First-principles data

- a single Cl adatom on Mg(0001): GGA-PBEsol (remark: the same calculation in r2SCAN+rVV10 missed its lab check on barriers) adatom migration barrier for hopping in the most favorable direction 0.137 eV
- adsorbed Zr monomer on clean NiSi(010) (Miller indices referred to the Pnma cell with shortest edge b): r2SCAN+rVV10 (remark: this method missed its lab check on barriers; the adatom is metastable, as it's lower once it enters or rearranges the surface; it may sink or react before it hops; the thin slab distorts; the surface is metastable, as it has a lower form) adatom migration barrier for hopping in the most favorable direction 1.790 eV